Simulation summary

At the PBEsol on HSE06 geometries level, the Hf-Mg pair (Hf(Al)–Mg(Al)) in wurtzite AlN (charge -1, spin 1/2, about Cs symmetry, nucleus: N with 4 Al at 1.87 to 1.90 Å, 3.55 Å from the atom with the most spin) (remark: the sign means little, as η is near 1) shows a quadrupole coupling eQVzz/h of ¹⁴N of 0.05 MHz.